Y$_2$ScN$_3$ [P$\bar{3}$m1] by derived from AMSET without the carriers' screening of phonons (r2SCAN's bands fitted to HSE06's, with spin-orbit coupling), and from the phonons' Boltzmann equation (r2SCAN) → peak figure of merit with electrons at 900 K for the lattice scaled from 300 K 0.365
ordered Mg$_{0.8}$Zn$_{0.2}$Se [P2$_1$], temperature: 300 by derived from AMSET without the carriers' screening of phonons (r2SCAN's bands fitted to HSE06's, with spin-orbit coupling), and from the phonons' Boltzmann equation (r2SCAN+rVV10) → peak figure of merit with electrons at 900 K for the lattice scaled from 300 K 0.103
ZnBeGe2N4 [I-4] by derived from AMSET without the carriers' screening of phonons (r2SCAN's bands fitted to HSE06's, with spin-orbit coupling), and from the phonons' Boltzmann equation (r2SCAN) → peak figure of merit with electrons at 900 K for the lattice scaled from 300 K 0.0265
LaGaSe$_2$ [Pm] by derived from AMSET without the carriers' screening of phonons (r2SCAN's bands fitted to HSE06's, with spin-orbit coupling), and from the phonons' Boltzmann equation (r2SCAN) → peak figure of merit with electrons at 900 K for the lattice scaled from 300 K 0.6911
ordered KTe$_{0.5}$Se$_{1.5}$ [P2$_1$/c] by derived from AMSET without the carriers' screening of phonons (r2SCAN's bands fitted to HSE06's, with spin-orbit coupling), and from the phonons' Boltzmann equation (r2SCAN+rVV10) → peak figure of merit with electrons at 900 K for the lattice scaled from 300 K 0.903
ordered Mg$_{0.5}$Cd$_{0.25}$Zn$_{0.25}$Se [I$\bar{4}$2m] by derived from AMSET without the carriers' screening of phonons (r2SCAN's bands fitted to HSE06's, with spin-orbit coupling), and from the phonons' Boltzmann equation (r2SCAN+rVV10) → peak figure of merit with electrons at 900 K for the lattice scaled from 300 K 0.174
ordered MgSe$_{0.8}$S$_{0.2}$ [Immm] by derived from AMSET without the carriers' screening of phonons (r2SCAN's bands fitted to HSE06's, with spin-orbit coupling), and from the phonons' Boltzmann equation (r2SCAN) → peak figure of merit with electrons at 900 K for the lattice scaled from 300 K 0.317
chalcopyrite copper aluminum disulfide by derived from AMSET without the carriers' screening of phonons (r2SCAN's bands fitted to HSE06's, with spin-orbit coupling), and from the phonons' Boltzmann equation (r2SCAN) → peak figure of merit with electrons at 900 K for the lattice scaled from 300 K 0.776
γ-calcium orthogermanate by derived from AMSET without the carriers' screening of phonons (r2SCAN's bands fitted to HSE06's, with spin-orbit coupling), and from the phonons' Boltzmann equation (r2SCAN) → peak figure of merit with electrons at 900 K for the lattice scaled from 300 K 0.067
spinel magnesium orthogermanate by derived from AMSET without the carriers' screening of phonons (r2SCAN's bands fitted to HSE06's, with spin-orbit coupling), and from the phonons' Boltzmann equation (r2SCAN) → peak figure of merit with electrons at 900 K for the lattice scaled from 300 K 0.0186
Ga$_2$MoO$_6$ [P4$_2$/mnm] by derived from AMSET without the carriers' screening of phonons (r2SCAN's bands fitted to HSE06's, with spin-orbit coupling), and from the phonons' Boltzmann equation (r2SCAN) → peak figure of merit with electrons at 900 K for the lattice scaled from 300 K 0.113
BaLa2O4 [Fd-3m] by derived from AMSET without the carriers' screening of phonons (r2SCAN's bands fitted to HSE06's, with spin-orbit coupling), and from the phonons' Boltzmann equation (r2SCAN) → peak figure of merit with electrons at 900 K for the lattice scaled from 300 K 0.1193
ZnBeTe2 [I-42d], temperature: 300 by derived from AMSET without the carriers' screening of phonons (r2SCAN's bands fitted to HSE06's, with spin-orbit coupling), and from the phonons' Boltzmann equation (r2SCAN+rVV10) → peak figure of merit with electrons at 900 K for the lattice scaled from 300 K 0.535
In$_2$Ga$_4$O$_9$ [C2/m], temperature: 900, bands: hse06, carriers: electrons, doping: 19 by derived from AMSET without the carriers' screening of phonons (r2SCAN's bands fitted to HSE06's, with spin-orbit coupling), and from the phonons' Boltzmann equation (r2SCAN) → peak figure of merit with electrons at 900 K for the lattice scaled from 300 K 0.0558
LiZn$_2$F$_5$ [C2/c], temperature: 900, bands: hse06, carriers: electrons, doping: 19 by derived from AMSET without the carriers' screening of phonons (r2SCAN's bands fitted to HSE06's, with spin-orbit coupling), and from the phonons' Boltzmann equation (r2SCAN) → peak figure of merit with electrons at 900 K for the lattice scaled from 300 K 0.129
Te2O5 [P21] by derived from AMSET without the carriers' screening of phonons (r2SCAN's bands fitted to HSE06's, with spin-orbit coupling), and from the phonons' Boltzmann equation (r2SCAN) → peak figure of merit with electrons at 900 K for the lattice scaled from 300 K 0.107
SrZn$_2$N$_2$ [P$\bar{3}$m1] by derived from AMSET without the carriers' screening of phonons (r2SCAN's bands fitted to HSE06's, with spin-orbit coupling), and from the phonons' Boltzmann equation (r2SCAN) → peak figure of merit with electrons at 900 K for the lattice scaled from 300 K 0.119